non-crystalline In–Ga–Zn oxide with [In]:[Ga]:[Zn] = 3:1:1, In atom (bonded to 6 O; 3.24 Å from the defect) at an O vacancy holding one H (charge -1; as H on metal; the missing O was bonded to 2 In and 2 Zn; nearest metals Zn at 1.7 Å, In at 1.9 Å, Zn at 2.2 Å, In at 2.4 Å and Zn at 3.3 Å) by r²SCAN (remark: not checked against measurements; a learned potential made the glass; it may ionize in a larger cell; metals trap two of the electrons, and in HSE06 such forms are almost never as stable as charge +1; without the cell's charged background, about 0.2 eV higher per unit of positive charge; with the core hole its sign may differ) => In 1s binding energy shift in the initial-state approximation, relative to the In mean in the pristine film 0.07 eV, initial-state In 1s core-level binding energy shift relative to the same atom in the defect-free structure -0.01 eV
non-crystalline In–Ga–Zn oxide with [In]:[Ga]:[Zn] = 3:2:1, In atom (neighbours O at 2.11, 2.20, 2.21, 2.25 and 2.40 Å; H at 1.85 Å; nearest metal Ga at 3.16 Å; 1.85 Å from the defect) at interstitial H (charge -1; as H on metal; nearest metals In at 1.8 Å, In at 1.9 Å, In at 2.7 Å, In at 3.0 Å and Zn at 3.2 Å) by r²SCAN (remark: not checked against measurements; a learned potential made the glass; usually not the lowest form at this charge; without the cell's charged background, about 0.2 eV higher per unit of positive charge; with the core hole its sign may differ) => In 1s binding energy shift in the initial-state approximation, relative to the In mean in the pristine film 0.01 eV, initial-state In 1s core-level binding energy shift relative to the same atom in the defect-free structure 0.00 eV
In₂O₃ with an amorphous structure, In atom (with a share of the trapped electrons; neighbours O at 2.10, 2.18 and 2.26 Å; nearest metal In at 2.85 Å; 2.63 Å from the defect) at interstitial H (charge -1; as a hydroxyl; nearest metals In at 2.6 Å, In at 2.7 Å, In at 2.8 Å, In at 3.5 Å and In at 3.6 Å) by r²SCAN (remark: not checked against measurements; a learned potential made the glass; the structure isn't a minimum in HSE06; it may ionize in a larger cell; metals trap two of the electrons, and in HSE06 such forms are almost never as stable as charge +1; includes a lasting rearrangement of the glass; without the cell's charged background, about 0.2 eV higher per unit of positive charge; with the core hole its sign may differ) => In 1s binding energy shift in the initial-state approximation, relative to the In mean in the pristine film 0.63 eV, initial-state In 1s core-level binding energy shift relative to the same atom in the defect-free structure 0.79 eV
non-crystalline In–Ga–Zn oxide with [In]:[Ga]:[Zn] = 5:1:6, In atom (bonded to 6 O; 3.82 Å from the defect) at an O vacancy holding two H (charge +2; as one H on metal and a hydroxyl; the missing O was bonded to 1 In and 2 Zn; nearest metals Zn at 1.9 Å, Zn at 2.0 Å, In at 2.2 Å, Zn at 2.7 Å and Zn at 3.1 Å) by r²SCAN (remark: not checked against measurements; a learned potential made the glass; without the cell's charged background, about 0.2 eV higher per unit of positive charge; with the core hole its sign may differ) => In 1s binding energy shift in the initial-state approximation, relative to the In mean in the pristine film -0.53 eV, initial-state In 1s core-level binding energy shift relative to the same atom in the defect-free structure -0.14 eV
amorphous ternary oxide containing indium and zinc in a mole ratio of 1 to 2, In atom (with a share of the trapped electrons; neighbours O at 2.17, 2.20, 2.23, 2.24 and 2.24 Å; nearest metal Zn at 3.17 Å; 2.1 Å from the defect) at an O vacancy (charge 0; the missing O was bonded to 2 In and 2 Zn; nearest metals Zn at 1.7 Å, In at 2.1 Å, In at 2.1 Å, Zn at 2.7 Å and Zn at 3.3 Å) by r²SCAN (remark: not checked against measurements; a learned potential made the glass; it may ionize in a larger cell; with the core hole its sign may differ) => In 1s binding energy shift in the initial-state approximation, relative to the In mean in the pristine film 0.58 eV, initial-state In 1s core-level binding energy shift relative to the same atom in the defect-free structure 0.38 eV
amorphous ternary oxide containing indium and gallium in a mole ratio of 2 to 1, In atom (bonded to 5 O; to 6 O without the defect; 2.65 Å from the defect) at an O vacancy (charge +2; the missing O was bonded to 4 In; nearest metals In at 2.2 Å, In at 2.4 Å, In at 2.6 Å, In at 2.7 Å and In at 3.5 Å) by r²SCAN (remark: not checked against measurements; a learned potential made the glass; without the cell's charged background, about 0.2 eV higher per unit of positive charge; with the core hole its sign may differ) => In 1s binding energy shift in the initial-state approximation, relative to the In mean in the pristine film 0.48 eV, initial-state In 1s core-level binding energy shift relative to the same atom in the defect-free structure 0.16 eV
amorphous In-Ga-Zn oxide (In:Ga:Zn = 3:1:2), In atom (bonded to 6 O; 3.58 Å from the defect) at interstitial H (charge +1; as a hydroxyl; nearest metals Ga at 2.3 Å, In at 2.7 Å, In at 2.7 Å, In at 2.9 Å and In at 2.9 Å) by r²SCAN (remark: not checked against measurements; a learned potential made the glass; includes a lasting rearrangement of the glass; without the cell's charged background, about 0.2 eV higher per unit of positive charge; with the core hole its sign may differ) => In 1s binding energy shift in the initial-state approximation, relative to the In mean in the pristine film 0.03 eV, initial-state In 1s core-level binding energy shift relative to the same atom in the defect-free structure -0.08 eV
non-crystalline In–Ga–Zn oxide with [In]:[Ga]:[Zn] = 1:1:2, In atom (bonded to 5 O and 1 H; to 6 O without the defect; 2.04 Å from the defect) at an O vacancy holding one H (charge +1; as H on metal; the missing O was bonded to 2 In and 2 Zn; nearest metals Zn at 1.7 Å, In at 2.2 Å, In at 2.5 Å, Zn at 2.7 Å and Ga at 3.2 Å) by r²SCAN (remark: not checked against measurements; a learned potential made the glass; without the cell's charged background, about 0.2 eV higher per unit of positive charge; with the core hole its sign may differ) => In 1s binding energy shift in the initial-state approximation, relative to the In mean in the pristine film 0.60 eV, initial-state In 1s core-level binding energy shift relative to the same atom in the defect-free structure 0.44 eV
amorphous ternary oxide containing indium and gallium in a mole ratio of 3 to 1, In atom (bonded to 5 O; to 6 O without the defect; 3.77 Å from the defect) at an O vacancy (charge +2; the missing O was bonded to 4 In; nearest metals In at 2.2 Å, In at 2.4 Å, In at 2.7 Å, In at 2.7 Å and In at 3.3 Å) by r²SCAN (remark: not checked against measurements; a learned potential made the glass; includes a lasting rearrangement of the glass; without the cell's charged background, about 0.2 eV higher per unit of positive charge; with the core hole its sign may differ) => In 1s binding energy shift in the initial-state approximation, relative to the In mean in the pristine film -0.22 eV, initial-state In 1s core-level binding energy shift relative to the same atom in the defect-free structure -0.14 eV
amorphous In-Zn oxide (In:Zn = 1:3), In atom (bonded to 5 O; 3.76 Å from the defect) at an O vacancy with one H 3.0 Å away (charge -1; as H on metal; the missing O was bonded to 1 In and 3 Zn; the metals nearest to the vacant site are Zn at 1.4 Å, Zn at 1.5 Å, In at 2.1 Å, Zn at 2.5 Å and Zn at 3.2 Å) by r²SCAN (remark: not checked against measurements; a learned potential made the glass; it may ionize in a larger cell; metals trap two of the electrons, and in HSE06 such forms are almost never as stable as charge +1; without the cell's charged background, about 0.2 eV higher per unit of positive charge; with the core hole its sign may differ) => In 1s binding energy shift in the initial-state approximation, relative to the In mean in the pristine film -0.15 eV, initial-state In 1s core-level binding energy shift relative to the same atom in the defect-free structure -0.24 eV
non-crystalline In–Ga–Zn oxide with [In]:[Ga]:[Zn] = 2:1:2, In atom (bonded to 6 O; 2.65 Å from the defect) at interstitial H (charge -1; as a hydroxyl; nearest metals In at 2.6 Å, Zn at 2.6 Å, Zn at 2.6 Å, In at 2.7 Å and In at 2.8 Å) by r²SCAN (remark: not checked against measurements; a learned potential made the glass; it may ionize in a larger cell; metals trap two of the electrons, and in HSE06 such forms are almost never as stable as charge +1; without the cell's charged background, about 0.2 eV higher per unit of positive charge; with the core hole its sign may differ) => In 1s binding energy shift in the initial-state approximation, relative to the In mean in the pristine film -0.16 eV, initial-state In 1s core-level binding energy shift relative to the same atom in the defect-free structure -0.44 eV
amorphous In-Zn oxide (In:Zn = 5:1), In atom (bonded to 5 O and 1 H; to 5 O without the defect; 2.26 Å from the defect) at interstitial H (charge -1; as H on metal; nearest metals Zn at 1.7 Å, In at 1.9 Å, In at 2.3 Å, In at 3.1 Å and In at 3.4 Å) by r²SCAN (remark: not checked against measurements; a learned potential made the glass; usually not the lowest form at this charge; without the cell's charged background, about 0.2 eV higher per unit of positive charge; with the core hole its sign may differ) => In 1s binding energy shift in the initial-state approximation, relative to the In mean in the pristine film 0.09 eV, initial-state In 1s core-level binding energy shift relative to the same atom in the defect-free structure -0.21 eV
amorphous ternary oxide containing indium and zinc in a mole ratio of 2 to 1, In atom (bonded to 5 O; to 6 O without the defect; 2.57 Å from the defect) at interstitial H (charge +1; as a hydroxyl; nearest metals Zn at 2.5 Å, In at 2.6 Å, In at 2.7 Å, In at 3.1 Å and Zn at 3.1 Å) by r²SCAN (remark: not checked against measurements; a learned potential made the glass; includes a lasting rearrangement of the glass; without the cell's charged background, about 0.2 eV higher per unit of positive charge; with the core hole its sign may differ) => In 1s binding energy shift in the initial-state approximation, relative to the In mean in the pristine film -0.02 eV, initial-state In 1s core-level binding energy shift relative to the same atom in the defect-free structure -0.12 eV
non-crystalline In–Ga–Zn oxide with [In]:[Ga]:[Zn] = 4:1:1, In atom (with a share of the trapped electrons; neighbours O at 2.08, 2.10, 2.12 and 2.22 Å; nearest metal In at 2.99 Å; 1.99 Å from the defect) at an O vacancy with one H 2.5 Å away (charge -1; as H on metal; the missing O was bonded to 4 In; the metals nearest to the vacant site are In at 1.9 Å, In at 2.0 Å, In at 2.0 Å, In at 2.4 Å and In at 3.7 Å) by r²SCAN (remark: not checked against measurements; a learned potential made the glass; the structure isn't a minimum in HSE06; it may ionize in a larger cell; metals trap two of the electrons, and in HSE06 such forms are almost never as stable as charge +1; includes a lasting rearrangement of the glass; without the cell's charged background, about 0.2 eV higher per unit of positive charge; with the core hole its sign may differ) => In 1s binding energy shift in the initial-state approximation, relative to the In mean in the pristine film 0.20 eV, initial-state In 1s core-level binding energy shift relative to the same atom in the defect-free structure 0.34 eV
amorphous In-Ga oxide (In:Ga = 1:1), In atom (bonded to 5 O; 3.88 Å from the defect) at an O vacancy holding two H (charge 0; as two H on metals; the missing O was bonded to 3 In and 1 Ga; nearest metals In at 1.9 Å, In at 2.1 Å, Ga at 2.4 Å, In at 2.5 Å and In at 3.9 Å) by r²SCAN (remark: not checked against measurements; a learned potential made the glass; with the core hole its sign may differ) => In 1s binding energy shift in the initial-state approximation, relative to the In mean in the pristine film 0.13 eV, initial-state In 1s core-level binding energy shift relative to the same atom in the defect-free structure 0.06 eV
non-crystalline In–Ga–Zn oxide with [In]:[Ga]:[Zn] = 4:2:3, In atom (bonded to 6 O; 3.83 Å from the defect) at an O vacancy with one H 2.8 Å away (charge -1; as H on metal; the missing O was bonded to 3 In; the metals nearest to the vacant site are In at 1.9 Å, In at 2.0 Å, In at 2.5 Å, In at 3.1 Å and In at 3.2 Å) by r²SCAN (remark: not checked against measurements; a learned potential made the glass; metals trap two of the electrons, and in HSE06 such forms are almost never as stable as charge +1; without the cell's charged background, about 0.2 eV higher per unit of positive charge; with the core hole its sign may differ) => In 1s binding energy shift in the initial-state approximation, relative to the In mean in the pristine film 0.04 eV, initial-state In 1s core-level binding energy shift relative to the same atom in the defect-free structure -0.07 eV
a-InGaZnO₄ (cooling rate 270 K/ps), In atom (bonded to 6 O; 3.73 Å from the defect) at an O vacancy holding one H (charge -1; as H on metal; the missing O was bonded to 1 In, 1 Ga and 2 Zn; nearest metals Ga at 1.7 Å, Zn at 1.9 Å, In at 2.1 Å, Zn at 2.2 Å and Zn at 3.4 Å) by r²SCAN (remark: not checked against measurements; a learned potential made the glass; metals trap two of the electrons, and in HSE06 such forms are almost never as stable as charge +1; without the cell's charged background, about 0.2 eV higher per unit of positive charge; with the core hole its sign may differ) => In 1s binding energy shift in the initial-state approximation, relative to the In mean in the pristine film 0.05 eV, initial-state In 1s core-level binding energy shift relative to the same atom in the defect-free structure 0.19 eV